{"formula": "substitutional N at the O site in amorphous InGaZnO₄ quenched at 270 K/ps", "case": "threefold O site in the pristine host, with Ga at 1.82 Å and In at 2.14 and 2.32 Å", "xc": "DD-PBE0", "remark": "a learned potential made the glass; not checked against measurements, and a related check on crystals missed; a single hole may be bound too weakly; one site in one model", "effective electron–electron correlation energy U [eV]": -0.70}